At the r2SCAN level, KNi2In9 (P6/mmm) shows a net magnetic moment of 0.0 μB per atom.